Calculated properties

## Rh<sub>3</sub>Fe<sub>3</sub>SiGe<sub>2</sub> [P-6]
rev-vdW-DF2 results
remark: doubtful: it includes the strain energy of another functional's geometry
alloy formation enthalpy from the P-62m parent compounds FeRhGe and FeRhSi: 6.750 meV/atom